{"compound": "Pd2PbBi", "space_group": "Cmc21", "system": "r2SCAN structure, axes b < a < c", "method": "PBEsol + Boltzmann transport with a constant relaxation time", "remark": "the same calculation in r2SCAN missed its lab check on Hall coefficients for a constant mean free path; a component's sign depends on the scattering that is assumed", "ordinary weak-field Hall coefficient at 295 K (negative if electron-like) (field along a) [×10⁻¹⁰ m³/C]": -3.99, "ordinary weak-field Hall coefficient at 295 K (negative if electron-like) (field along b) [×10⁻¹⁰ m³/C]": 0.499, "ordinary weak-field Hall coefficient at 295 K (negative if electron-like) (field along c) [×10⁻¹⁰ m³/C]": -0.749, "ordinary weak-field Hall coefficient at 295 K (negative if electron-like) (averaged over directions) [×10⁻¹⁰ m³/C]": -1.41}
{"compound": "the reaction Mo(N(CH3)2)* + O* → Mo(CH3NCH2)* + OH* on Mo(321)", "method": "optB88-vdW//rev-vdW-DF2", "remark": "this method puts whole depositions too far uphill", "reaction energy (each species adsorbed separately) [eV]": 0.10}
{"compound": "aqueous-phase reaction of F⁻ with Si(SiH3)2(OH)-SiH3 (Si cluster model) that breaks the Si-Si bond", "system": "1 further explicit water, etchant at 1 mol/L, associative path", "method": "ωB97M-V/SMD//B3LYP-D4", "remark": "this method missed its lab check; with so few waters the separated reactants lie too high, so the etchant seems too reactive", "electronic energy of the product complex relative to the separated reactants [kJ/mol]": -120.4}
{"compound": "clean α-Al2O3(0001)", "system": "surface Al atom (bonded to 3 O, and to I of the adsorbate; 0.8 Å above the adsorbate-free surface's top heavy atom; one of 3 alike) beside reacted SiI4 (split into I3Si (on Al and O) and I (on Al)), θ = 0.73 nm⁻²", "method": "r2SCAN ΔSCF on r2SCAN+rVV10 geometries", "remark": "its lab check passed, but had no case like this; other products may be lower", "core-level Al 2p3/2 binding-energy shift (relative to the substrate's own line) [eV]": 0.15, "initial-state part of the Al 2p3/2 shift (relative to the substrate's own line) [eV]": 0.18, "final-state (screening) part of the Al 2p3/2 shift (relative to the substrate's own line) [eV]": -0.03}
{"compound": "SiPh(OMe)3 adsorbed on dried amorphous SiO2, with strained, exposed Si and 1.4 free OH per nm²", "system": "coverage 0.69 per nm², reacted: split into SiC8H11O2 (on O) and CH3O (on Si), 1 Si-O bond opened", "method": "HSE06-D3//r2SCAN+rVV10", "remark": "the same calculation in r2SCAN+rVV10 missed its lab check; one small patch, and a learned potential made the glass; the surface is metastable, as it has a lower form; other products may be lower", "reactive adsorption energy from the gas (negative if exothermic) [eV]": -2.34}
{"compound": "InGaZnO4", "space_group": "P2/m", "system": "As interstitial, ordered cations, minimum-energy point on the diffusion path", "method": "DFT (PBEsol)", "remark": "a rival form or path lies close; not checked against measurements", "lowest principal value of the elastic dipole (positive if it expands the crystal) (charge +3, Fermi level at the valence band top) [eV]": 15.6, "middle principal value of the elastic dipole (positive if it expands the crystal) (charge +3, Fermi level at the valence band top) [eV]": 23.9, "highest principal value of the elastic dipole (positive if it expands the crystal) (charge +3, Fermi level at the valence band top) [eV]": 47.8}
{"compound": "HN(CH3)2/W(110) adsorption system", "method": "rev-vdW-DF2", "zero-point energy change on adsorption [eV]": 0.06, "net Bader charge on the adsorbate [e]": 0.02, "work function change on adsorption (one adsorbate per 1.14 nm²) [eV]": -0.92, "highest harmonic wavenumber of the adsorbate [cm-1]": 3277}
{"compound": "clean Si0.75Ge0.25(001)-2×1", "system": "band of the bend of SiH bonded to Ge and two Si (2 modes per cell) at the reacting site after the step SiH2Cl2(g) → SiHCl2* + H* (at the two atoms of one dimer (bare Si and bare Si)), 2.4 nm² supercell", "method": "r2SCAN+rVV10", "remark": "not checked against measurements; this method's intensities are noisy on Si and Ge, and weak ones by twofold or more; the product may have lower forms", "infrared intensity (per cell, field normal to the surface) [km/mol]": 0.5}
{"compound": "gaseous IrOI", "system": "name: iodooxoiridium", "method": "PBE0-D3(BJ)//ωB97X-D3(BJ)", "remark": "not checked against measurements; a ground state's spin is unsure; probably a little low, as the bonds to iodine come out too short", "vertical electron affinity [eV]": 2.48, "anion vertical detachment energy [eV]": 2.73}
{"compound": "the gas-phase silylation CuCl + SiH2Cl2 → Cu(SiHCl2) + HCl", "method": "ωB97X-D3(BJ)", "activation entropy at 298 K and 1 bar (from separated reactants, singlet path) [J/(mol K)]": -124.9, "zero-point contribution to the activation enthalpy (from separated reactants, singlet path) [kJ/mol]": -6.4}
{"compound": "V–Ir pair (neutral atoms, isolated)", "system": "most stable electronic state found, plus sign indicates excess positive charge on the Ir side", "method": "scalar-relativistic r2SCAN", "dipole moment (0.7 Å apart) [D]": -2.68, "dipole moment (0.8 Å apart) [D]": -2.30, "dipole moment (0.9 Å apart) [D]": -2.42, "dipole moment (1 Å apart) [D]": -2.64, "dipole moment (1.1 Å apart) [D]": -2.72, "dipole moment (1.2 Å apart) [D]": -3.02}
{"compound": "the reaction CH3OH* → CH3* + OH* on Ir(211)", "method": "harmonic transition-state theory on rev-vdW-DF2", "remark": "this method missed its lab check on barriers", "log10 of the forward rate constant in s⁻¹ (200 °C)": -2.1, "log10 of the forward rate constant in s⁻¹ (300 °C)": 0.5, "log10 of the forward rate constant in s⁻¹ (400 °C)": 2.3, "log10 of the backward rate constant in s⁻¹ (300 °C, per site at unit coverages)": -10.3, "log10 of the reaction probability per collision from the gas (300 °C)": -8.0}
{"compound": "gas-phase dissociation Sn(OH)(dmamp) → Sn(OH) + dmamp", "system": "dmamp: 1-dimethylamino-2-methyl-2-propoxo", "method": "r2SCAN-D4//ωB97X-D3(BJ)", "remark": "not checked against measurements", "bond dissociation energy at 0 K [eV]": 3.88}
{"compound": "pristine Ru(0001)", "system": "surface Ru atom (bonded to H and 9 Ru, and to C of the adsorbate; level with the adsorbate-free surface's top heavy atom; one of 2 alike) beside reacted HfCp2Cl2 (split into C10H10ClHf (on Ru) and Cl (on Ru)), θ = 0.99 nm⁻²", "method": "r2SCAN+rVV10", "remark": "other products may be lower", "bond length Ru-H [Å]": 1.88, "shortest bond length Ru-Ru [Å]": 2.60, "longest bond length Ru-Ru [Å]": 2.73, "bond length Ru-C (to the adsorbate) [Å]": 2.48}
{"compound": "a CuInP2S6-type monolayer of CuInP2S6", "system": "at -1% biaxial strain, uniform polarization reversal at fixed lattice, starting with the dipole pointing up, s is the path length over all atoms", "method": "r2SCAN+rVV10", "remark": "not checked against measurements", "electrostatic potential step at s = 0.27 Å (vacuum above minus below) [V]": 0.42, "electrostatic potential step at s = 0.55 Å (vacuum above minus below) [V]": 0.34, "electrostatic potential step at s = 0.85 Å (vacuum above minus below) [V]": 0.24, "electrostatic potential step at s = 1.17 Å (vacuum above minus below) [V]": 0.13, "electrostatic potential step at s = 1.42 Å (vacuum above minus below) [V]": 0.05, "electrostatic potential step at s = 1.72 Å (vacuum above minus below) [V]": 0.00}
{"compound": "aqueous conversion of [Mg(OH)2(H2O)4] (distorted octahedral, singlet) to [Mg(OH)2(H2O)2] (tetrahedral, singlet)", "system": "H₂O(l) used to balance the equation", "method": "r2SCAN-D4/SMD//B3LYP-D4 with no outer waters", "remark": "not checked against measurements", "standard Gibbs energy change at 25 °C [kJ/mol]": -5.0}
{"compound": "Cu2O(100) with 5.6 bridging OH per nm² (a model of copper's native oxide), carrying the product of O-H* + MoCl5 → O-MoCl4* + HCl", "system": "reaction MoCl4* + H2 → MoHCl3* + HCl, surface cell area 1.43 nm², p = 10 Pa", "method": "transition-state theory on rev-vdW-DF2//r2SCAN+rVV10", "remark": "not checked against measurements", "Arrhenius activation energy of desorption of the gaseous product (250 °C) [eV]": 0.19, "log10 of the rate constant of desorption of the gaseous product in s⁻¹ (250 °C)": 13.0}
{"compound": "unsupported (100) nanosheet comprising 6 cationic layers of orthorhombic Pca21-Hf0.5Zr0.5O2", "system": "polar direction c, Hf/Zr/Hf/Zr plane sequence, each surface loses 1 O and gains as many NH per 26 Å² cell", "method": "r2SCAN+rVV10", "remark": "not checked against measurements", "surface energy (mean of both faces, relative to the crystal and free NH3 and H2O at 0 K) [J/m²]": 2.54, "energy relative to the bulk monoclinic (P21/c) phase and free NH3 and H2O at 0 K [meV per cation]": 711.2, "energy of the crystal that it was cut from relative to the bulk monoclinic (P21/c) phase [meV per cation]": 38.7, "energy change from the bare film (per O replaced by NH, taking up NH3 and giving off H2O, negative if favorable) [eV]": 1.053}
{"compound": "Si0.5Ge0.5(100)-(2×1) with the single dangling bond of every dimer atom passivated by H", "system": "band of the antisymmetric C-H stretch of CH3 bonded to Si (6 modes per cell) at the reacting site after the step Si-H* + SiMe3(NMe2) → Si-SiMe3* + HNMe2, 1.2 nm² supercell", "method": "r2SCAN+rVV10", "remark": "one random arrangement of the alloy; the product may have lower forms", "harmonic wavenumber of the band's lowest mode [cm-1]": 3083, "harmonic wavenumber of the band's highest mode [cm-1]": 3110, "harmonic wavenumber (as seen by a field normal to the surface) [cm-1]": 3086, "harmonic wavenumber (as seen by a field parallel to the surface) [cm-1]": 3099}
{"compound": "gaseous AlMe(NH2)2", "system": "name: diamido(methyl)aluminium", "method": "ωB97M-V without VV10//ωB97X-D3(BJ)", "remark": "not checked against measurements", "mean static electronic polarizability [Å³]": 8.50}
{"compound": "reaction of SiH(CH3)3 with CH3OH to form Si(CH3)3(OCH3) and H2 in the gas phase", "method": "PBE0-D3(BJ)//ωB97X-D3(BJ)", "reaction enthalpy at 298 K [kJ/mol]": -89.7}
{"compound": "β-Si3N4", "space_group": "P63/m", "system": "interstitial Au, net spin 1 μB at charge 0 and 0 μB at charge -1", "method": "HSE06 hybrid DFT", "mass-weighted displacement ΔQ between the charge states (0/-1) [amu^½ Å]": 1.26, "largest displacement of an atom between the charge states (0/-1) [Å]": 0.11}
{"compound": "TaAl3", "space_group": "I4/mmm", "system": "(001) surface, D022 structure, 17.0 Å slab, relaxed in the 1×1 cell, cut between atomic planes 2.12 Å apart, with Al outermost on one side and Ta and Al on the other, on the side cut with Al outermost, for the Al atom 2.10 Å below the outermost atom", "method": "r2SCAN meta-GGA", "outward displacement from the bulk site [Å]": 0.00, "lateral displacement from the bulk site [Å]": 0.00, "Bader charge [e]": 0.63, "shortest Al-Ta distance [Å]": 2.711}
{"compound": "first transition state for H3PO4-assisted hydrolysis of the Si–O bond in Si(OH)2F-OSi(OH)3 (SiO2 cluster model) in aqueous solution", "system": "3 further explicit waters, etchant at 1 mol/L, associative path; at this point: Si-O forms", "method": "ωB97M-V/SMD//B3LYP-D4", "Si-O Wiberg bond order (bond to the leaving group)": 0.71, "intrinsic atomic orbital charge on the central Si [e]": 1.97, "intrinsic atomic orbital charge on the leaving O [e]": -1.02, "Si-O Wiberg bond order (forming bond)": 0.20}